Computed values

monoclinic RbLiInI3 (P21/m)
functional: r2SCAN+rVV10
computed least direct gap with spin-orbit coupling: 2.97 eV